Computed values

We ran rev-vdW-DF2 on the transition state for diffusion of B into the Cu(110) surface (1.8 B atoms/nm², between its most stable site up to 2.15 Å deep and that 2.15 to 4.3 Å deep) and found that its signed vertical distance of B above the clean slab's top atoms is -2.95 Å, its closest boron–copper contact distance is 1.93 Å and its q_Bader(B) is -0.16 e.